Q: What does r2SCAN+rVV10 give for C18H12 (C2/c)?
A: The effective mass of electrons at an angle of 10° to the crystallographic a axis is 0.86 mₑ, the electron m* (∥ b) is 2.1 mₑ and the electron effective mass in a direction tilted 10 degrees from the perpendicular to the ab plane is 4.1 mₑ.

Task: estimate the r²SCAN result for Ca3SrN2I2 (P3m1, no. 156).
Answer: in-plane electron effective mass m*_ab 0.64 mₑ and electron effective mass along c 1.6 mₑ

Task: estimate the r²SCAN result for HfScCuS4 (Imma, no. 74).
Answer: electron m* (∥ b) 0.19 mₑ, electron effective mass along c 0.23 mₑ and effective mass of electrons along the crystallographic a axis 0.27 mₑ

Q: What does r2SCAN+rVV10 give for C7H7N5S (C2/c, no. 15)?
A: The conduction-band effective mass at 2° from the c axis is 2.1 mₑ, the CB effective mass m_e* at 2° from the a* direction is 7.4 mₑ and the electron m* (∥ b) is 41 mₑ.